Simulation summary

Si (Fd-3m), Fe on Si's site at the Frank partial of interstitial type, Burgers vector 1/3⟨111⟩, line along ⟨110⟩, fault plane (111), core structure: 5/7 ring, with every atom fourfold, one defect per 15.4 Å of line
functional: DFT (r2SCAN)
dNN(Fe), bulk, q = -1: 2.37 Å
q_Löwdin(Fe), bulk, defect charge -1: 0.96 e
Hirshfeld magnetic moment of Fe in the bulk in charge state -1: 3.45 Bohr magnetons

tungsten (W) (Im-3m, no. 229), W-site Fe impurity at the screw dislocation (b = 1/2⟨111⟩), slip vector 1/2⟨111⟩, line sense along ⟨111⟩, one defect per 8.2 Å of dislocation length
functional: DFT (PBEsol)
dNN(Fe) in the bulk: 2.71 Å
Löwdin charge of Fe in the bulk: 0.52 e
Hirshfeld magnetic moment of Fe in the bulk: 2.21 Bohr magnetons